r2SCAN+rVV10 predicts that CoCr3Te8 (space group C2/m) has an electronic DOS at the Fermi energy of 0.48 per eV per atom.

r2SCAN gives orthorhombic Y-Mn-Al compound YMnAl2 (space group Cmcm, No. 63) a single-crystal elastic constant C44 of 65.3 GPa, a single-crystal elastic constant C55 of 93.8 GPa and a single-crystal elastic constant C66 of 47.4 GPa.

r2SCAN gives tetragonal barium calcium niobium oxide BaCaNb4O12 (space group P4/mmm, No. 123) a volumetric mass density of 4.94 g/cm3.

r2SCAN predicts that La4AgSiN (space group Cmcm) has a single-crystal elastic constant C11 of 103 GPa, a single-crystal elastic constant C12 of 47.3 GPa, a single-crystal elastic constant C13 of 37.2 GPa, a single-crystal elastic constant C22 of 106 GPa, a single-crystal elastic constant C23 of 45.4 GPa and a single-crystal elastic constant C33 of 103 GPa.

r2SCAN+rVV10 gives triclinic C18H18SiSn (space group P-1, No. 2) an average Bader charge of Sn of 1.27 e, an average Bader charge of Si of 1.97 e, an average Bader charge of C of -0.11 e and an average Bader charge of H of -0.07 e.

r2SCAN gives monoclinic Hf2N2O (space group Cc, No. 9) an E above hull of 73 meV per atom, an atomisation energy per atom of 7.43 eV per atom, a volumetric mass density of 10.61 g/cm3 and an energy of formation including the spin-orbit interaction of -2.394 eV per atom.

r2SCAN+rVV10 predicts that orthorhombic sodium strontium iodide Na2SrI4 (space group Imma, No. 74) has an electron occupation of the 5p subshell per iodine atom of 5.7 and an occupied I 5p band center relative to the valence band maximum of -0.94 eV.

HSE06 gives C8H14O4 (space group P1) a theoretical Eg of 6.9 eV.

r2SCAN shifted to the HSE06 gap predicts that K3Ta3Si2O13 (space group P-62m) has a direct absorption onset at α = 1 μm⁻¹ of 5.17 eV, a theoretical absorption edge offset above Eg of 0.56 eV, a direct absorption onset at α = 10 μm⁻¹ of 5.41 eV, an absorption coefficient at 589 nm from direct transitions of 0.00 per μm and an ideal PCE at 0.5 μm absorber thickness (direct transitions only) of 0.0 %.

r2SCAN gives hexagonal Lu-Ni-Al compound LuNiAl (space group P-62m, No. 189) a real part of the dielectric constant at a wavelength of 633 nm of 3.0 and an imaginary relative permittivity (2nk) at 633 nm of 17.

r2SCAN predicts that cubic Co-Rh-Ga compound CoRhGa2 (space group Fm-3m, No. 225) has a reflectance at 450 nm of 47 %, a reflectance at 550 nm of 52 %, a reflectance at 633 nm of 58 % and a reflectance at 650 nm of 59 %.

r2SCAN+rVV10 gives orthorhombic RuSb2Te (space group Immm, No. 71) an orbital-resolved DOS at EF for Ru 4d (eV⁻¹ per Ru atom) of 0.054, an orbital-resolved DOS at EF for Sb 5s (eV⁻¹ per Sb atom) of 0.004, an orbital-resolved DOS at EF for Sb 5p (eV⁻¹ per Sb atom) of 0.040, an orbital-resolved DOS at EF for Te 5s (eV⁻¹ per Te atom) of 0.009 and an orbital-resolved DOS at EF for Te 5p (eV⁻¹ per Te atom) of 0.071.